Computed values

Task: estimate the r2SCAN+U result for MoP2O7 [No. 5].
Answer: Mo 4d orbital occupancy per atom 3.7, Mo 4d-band center vs. VBM (occupied states) -3.99 eV, P 3p orbital occupancy per atom 1.1, P 3p-band center vs. VBM (occupied states) -6.71 eV, O 2p orbital occupancy per atom 5.0 and O 2p-band center vs. VBM (occupied states) -4.29 eV

Q: What does r²SCAN give for Sc3Pt [No. 63]?
A: The Sc 3d orbital occupancy per atom is 1.8, the occupied Sc 3d band centre relative to E_F is -1.51 eV, the Pt 5d orbital occupancy per atom is 9.0 and the occupied Pt 5d band centre relative to E_F is -3.99 eV.